Nb3HfO8 [Pmmm]
functional: DFT (r2SCAN)
computed band gap: 0.00 eV